Computed values

At the r2SCAN meta-GGA level, the (11-20) surface plane of CaPtP (P63/mmc) (6.0 Å thin film) shows a mean NN distance of 2.529 angstrom, a slab thickness d between the centres of the outermost atoms of 4.193 angstrom and a shortest interatomic contact of 2.247 angstrom.
At the r2SCAN meta-GGA level, the (11-20) surface plane of NaCrSe2 (R3m) (7.4 Å thin film) shows a mean NN distance of 2.552 angstrom, a slab thickness d between the centres of the outermost atoms of 5.798 angstrom and a shortest interatomic contact of 2.409 angstrom.